{"formula": "rearranged form of amorphous InGaZnO4 with OH, then modified (OH replaced by F: 3.4 per nm²)", "case": "recoil ejection of InF from the surface, kick along the outward normal to the group InF as a whole, which has 4 In-O and 1 In-F bonds to the surface and whose In lies 1.99 Å below the highest atom, 1.16 nm² cell at 0 K, one trajectory after a recoil of 8.959 eV", "xc": "r2SCAN molecular dynamics", "remark": "may be off, as the trajectory didn't conserve energy well; a learned potential made the glass", "potential energy change ΔV at 14.8 fs along the trajectory [eV]": 0.96, "potential energy change ΔV at 31.3 fs along the trajectory [eV]": 2.20, "potential energy change ΔV at 47.8 fs along the trajectory [eV]": 3.36, "potential energy change ΔV at 70.3 fs along the trajectory [eV]": 4.28, "potential energy change ΔV at 95.8 fs along the trajectory [eV]": 5.29, "potential energy change ΔV at 133.3 fs along the trajectory [eV]": 6.19}